Computed values

According to DFT (LDA), Mg₂CdZn₃O₆ (R3, #146) (remark: doubtful: it includes the strain energy of another functional's geometry) has an excess enthalpy over a mechanical mixture of P3m1 MgZnO₂ and P3m1 CdZnO₂ of -4.928 meV/atom.